Simulation summary

With strained cells' stresses (r2SCAN), we obtain for Au4SiO4 in P4_2/n, tetragonal a longitudinal elastic stiffness given to AMSET of 111 GPa.
Calculations on Zn4SeS3 in Pmn2_1, orthorhombic with strained cells' stresses (r2SCAN+rVV10) yield a longitudinal elastic stiffness given to AMSET of 122 GPa.
Calculations on Al2TeSe4 in I4/m, tetragonal with strained cells' stresses (r2SCAN) yield a longitudinal elastic stiffness given to AMSET of 50 GPa.
Calculations on Ca3BN3 in P4/mmm, tetragonal with strained cells' stresses (r2SCAN) yield a longitudinal elastic stiffness given to AMSET of 128 GPa.
Calculations on NaZn2InTe4 in I-42m, tetragonal with strained cells' stresses (r2SCAN) yield a longitudinal elastic stiffness given to AMSET of 52 GPa.
With strained cells' stresses (r2SCAN+rVV10), we obtain for Ca3Bi2Te6 in R-3m, rhombohedral a longitudinal elastic stiffness given to AMSET of 62 GPa.
With strained cells' stresses (r2SCAN), we obtain for NaAs in P2_12_12_1, orthorhombic a longitudinal elastic stiffness given to AMSET of 40 GPa.
Calculations on HfH2S in R3m, rhombohedral with strained cells' stresses (r2SCAN+rVV10) yield a longitudinal elastic stiffness given to AMSET of 250 GPa.
Calculations on RbLaS4 in P4/nbm, tetragonal (temperature: 900, bands: hse06, carriers: holes, doping: 19) with strained cells' stresses (r2SCAN) yield a longitudinal elastic stiffness given to AMSET of 65 GPa.
Calculations on CaBi2Se4 in R-3m, rhombohedral with strained cells' stresses (r2SCAN+rVV10) yield a longitudinal elastic stiffness given to AMSET of 66 GPa.
With strained cells' stresses (r2SCAN), we obtain for chalcopyrite MgSnP2 (temperature: 900, bands: hse06, carriers: electrons, doping: 19) a longitudinal elastic stiffness given to AMSET of 102 GPa.
With strained cells' stresses (r2SCAN), we obtain for GaAl3As4 in P-43m, cubic a longitudinal elastic stiffness given to AMSET of 136 GPa.
Calculations on Bi2TeS2 in R-3m, rhombohedral with strained cells' stresses (r2SCAN+rVV10) yield a longitudinal elastic stiffness given to AMSET of 60 GPa.
Calculations on CdGa4As4Se in R3m, rhombohedral with strained cells' stresses (r2SCAN) yield a longitudinal elastic stiffness given to AMSET of 118 GPa.
Calculations on Bi4Al2S9 in P-3c1, trigonal with strained cells' stresses (r2SCAN+rVV10) yield a longitudinal elastic stiffness given to AMSET of 106 GPa.
With strained cells' stresses (r2SCAN+rVV10), we obtain for CuZn2AlS4 in I-42m (temperature: 300, carriers: electrons, doping: 19) a longitudinal elastic stiffness given to AMSET of 135 GPa.
With strained cells' stresses (r2SCAN+rVV10), we obtain for ZnAl2Se2S2 in C2, monoclinic a longitudinal elastic stiffness given to AMSET of 91 GPa.
With DFT-r2SCAN, we obtain for La3GaO6 in Cmc2_1, orthorhombic (temperature: 900, carriers: electrons, doping: 19) a longitudinal elastic stiffness given to AMSET of 187 GPa.
Calculations on LiCd2InTe4 in I-42m, tetragonal with strained cells' stresses (r2SCAN+rVV10) yield a longitudinal elastic stiffness given to AMSET of 51 GPa.
Calculations on Cu2CdSiSe4 in I-42m (temperature: 600, bands: hse06, carriers: electrons, doping: 19) with strained cells' stresses (r2SCAN+rVV10) yield a longitudinal elastic stiffness given to AMSET of 105 GPa.
With strained cells' stresses (r2SCAN), we obtain for LiAgGa2S4 in I-4, tetragonal a longitudinal elastic stiffness given to AMSET of 88 GPa.
Calculations on B3 magnesium telluride with strained cells' stresses (r2SCAN+rVV10) yield a longitudinal elastic stiffness given to AMSET of 56 GPa.
Calculations on AlSiTe in R-3m, rhombohedral with strained cells' stresses (r2SCAN+rVV10) yield a longitudinal elastic stiffness given to AMSET of 64 GPa.
Calculations on Ag2MgGeTe4 in I-42m with strained cells' stresses (r2SCAN) yield a longitudinal elastic stiffness given to AMSET of 61 GPa.